{"formula": "Zn3SiAs4", "sg": "I-42m", "xc": "r²SCAN+rVV10", "ratio of the second-largest to the largest principal plasma energy": 1, "solar absorptivity of a planar surface [%]": 52, "visible light transmittance of a film 10 nm thick [%]": 78, "−ε_1/ε_2 at 633 nm": 0.22, "reflectance at 633 nm [%]": 34, "633 nm reflectivity contrast between light polarizations [points]": 34}